ruthenia (RuO2) [#136], C bound to the O vacancy, carbon with 3 Ru in its first coordination shell
functional: r2SCAN+rVV10 on rescaled r2SCAN geometries
remark: not checked against measurements; run without spin, though r2SCAN would give the crystal moments
ZPE-uncorrected E_bind(C_i–vacancy) with attraction taken as positive: 2.76 eV
zero-point-corrected vacancy binding energy E_bind of interstitial C (ZPE from r2SCAN, positive when binding is favorable): 2.84 eV